Computed values

compound & space group & theory & formation energy [eV/atom] \\
\hline
AuAlS2 & P2/c & HSE & -0.8 \\